Calculated properties

rev-vdW-DF2//r2SCAN+rVV10 gives InMe2(OiPr) adsorbed on α-cristobalite SiO2(101) with 4.9 single silanols per nm² (coverage 0.61 per nm², intact) (remark: the same calculation in r2SCAN+rVV10 missed its lab check; counts from the monomer, though the vapour can be largely dimers; at best metastable, as a reacted form is lower in r2SCAN+rVV10) an adsorption energy E_ads (negative = exothermic) of -1.51 eV.